Computed values

Q: What does r2SCAN give for As substituting for Si at the C-core basal-plane 90° Shockley partial in silicon carbide [No. 186] (4H polytype, Burgers vector 1/3⟨1-100⟩, line along ⟨11-20⟩, glide plane (0001), core structure: glide set, with the single-period reconstruction, one defect per 12.3 Å of line) (remark: not checked against measurements)?
A: The (+1/-1) transition level above the bulk valence band maximum for the defect at the dislocation core is 1.83 eV.

Q: What does HSE06 on r2SCAN geometries give for substitutional Te on the Sb site at the Sb-core 90° Shockley partial in aluminum antimonide [No. 216] (Burgers vector 1/6⟨112⟩, line along ⟨110⟩, glide plane (111), core structure: glide set, with the double-period reconstruction, one defect per 17.5 Å of line) (remark: not checked against measurements; includes the potential of a charged line, which depends on the cell)?
A: The (+1/-1) transition level above the bulk valence band maximum for the defect at the dislocation core is 0.43 eV and the (-1/-2) transition level above the bulk valence band maximum for the defect at the dislocation core is 0.86 eV.

Task: estimate the HSE06 on r2SCAN geometries result for O on P's site at the In core of the perfect 60° dislocation in InP [F-43m] (Burgers vector 1/2⟨110⟩, line along ⟨110⟩, glide plane (111), core structure: glide set, with a 5/7 ring and a single period, one defect per 16.7 Å of line) (remark: not checked against measurements; includes the potential of a charged line, which depends on the cell).
Answer: (+1/0) transition level above the bulk valence band maximum for the defect at the dislocation core 0.81 eV and (0/-1) transition level above the bulk valence band maximum for the defect at the dislocation core 0.93 eV

Task: estimate the r2SCAN result for arsenic on the gallium sublattice at the Ga-core Lomer dislocation in gallium phosphide [No. 216] (Burgers vector 1/2⟨110⟩, line along ⟨110⟩, glide plane (001), core structure: 5/7 ring, one defect per 15.4 Å of line) (remark: not checked against measurements; the crystal between the cell's cores is strongly sheared).
Answer: bulk defect level (+2/+1) above E_v 0.43 eV and bulk defect level (+1/0) above E_v 0.87 eV

Task: estimate the HSE06 on r2SCAN geometries result for Cd_Si at the 90° Shockley partial in silicon [No. 227] (Burgers vector 1/6⟨112⟩, line along ⟨110⟩, glide plane (111), core structure: glide set, with the double-period reconstruction, one defect per 15.4 Å of line) (remark: not checked against measurements).
Answer: bulk defect level (-1/-2) above E_v 0.83 eV

Q: What does r2SCAN give for interstitial Na at the perfect basal screw dislocation in GaN [P63mc] (Burgers vector 1/3⟨11-20⟩, line along ⟨11-20⟩, core structure: shuffle set, in the middle of a six-membered ring, one defect per 12.7 Å of line) (remark: not checked against measurements)?
A: The (+2/+1) transition level above the bulk valence band maximum for the defect at the dislocation core is 0.25 eV, the (+1/0) transition level above the bulk valence band maximum for the defect at the dislocation core is 1.29 eV and the (0/-1) transition level above the bulk valence band maximum for the defect at the dislocation core is 1.73 eV.

Task: estimate the HSE06 on r2SCAN geometries result for Fe substituting for B at the As core of a 30° Shockley partial in boron arsenide [No. 216] (Burgers vector 1/6⟨112⟩, line along ⟨110⟩, glide plane (111), core structure: glide set, with its core atoms paired along the line, one defect per 13.5 Å of line) (remark: not checked against measurements; includes the potential of a charged line, which depends on the cell).
Answer: (0/-1) transition level above the bulk valence band maximum for the defect at the dislocation core 0.53 eV and (-1/-2) transition level above the bulk valence band maximum for the defect at the dislocation core 0.84 eV

Q: What does r2SCAN give for Fe on Ga's site at the As core of the Lomer edge dislocation in GaAs [F-43m] (Burgers vector 1/2⟨110⟩, line along ⟨110⟩, glide plane (001), core structure: 5/7 ring, one defect per 16.0 Å of line) (remark: not checked against measurements; the crystal between the cell's cores is strongly sheared)?
A: The bulk defect level (0/-1) above E_v is 0.48 eV.

Q: What does r2SCAN give for substitutional C on the B site at a perfect screw dislocation in boron nitride [No. 216] (b = 1/2⟨110⟩, ξ ∥ ⟨110⟩, lowest-energy core among those found, 10.2 Å of line per defect) (remark: not checked against measurements)?
A: The (+1/0) transition level above the bulk valence band maximum for the defect at the dislocation core is 2.22 eV, the (0/-1) transition level above the bulk valence band maximum for the defect at the dislocation core is 2.23 eV and the bulk defect level (+1/-1) above E_v is 4.53 eV.

Q: What does HSE06 on r2SCAN geometries give for W_C at the 30° Shockley partial in carbon [No. 227] (Burgers vector 1/6⟨112⟩, line along ⟨110⟩, glide plane (111), core structure: glide set, with its core atoms paired along the line, one defect per 10.1 Å of line) (remark: not checked against measurements)?
A: The bulk defect level (+1/0) above E_v is 1.29 eV and the bulk defect level (0/-1) above E_v is 4.28 eV.

Task: estimate the HSE06 on r2SCAN geometries result for Cu on Zn's site at the Se core of the 30° Shockley partial in ZnSe [F-43m] (Burgers vector 1/6⟨112⟩, line along ⟨110⟩, glide plane (111), lowest core structure found, one defect per 16.0 Å of line) (remark: not checked against measurements; includes the potential of a charged line, which depends on the cell).
Answer: (+1/-1) transition level above the bulk valence band maximum for the defect at the dislocation core 1.38 eV